{"compound": "amorphous HfO2 with 6.7 OH per nm²", "system": "reaction O-H* + ZnEt2 → O-ZnEt* + C2H6 (ZnEt2 = diethylzinc) at a full inhibitor layer of aniline (bound by aniline + OH* → C6H6N* + H2O; 4.2 per nm²), 1.19 nm² cell, gas at 10 Pa", "method": "transition-state theory on ωB97M-V//r2SCAN+rVV10", "remark": "not checked against measurements; one patch of a glass that a learned potential made; with estimated vibrations", "Arrhenius Ea of the reaction from the adsorbed state at 250 °C [eV]": 1.36, "base-10 logarithm of the unimolecular rate constant from the adsorbed state in s⁻¹ at 250 °C": -2.0, "log10 of the backward rate constant (s⁻¹) at 250 °C": -7.3, "log10 of the probability of reaction per gas-surface collision at 250 °C": -13.6}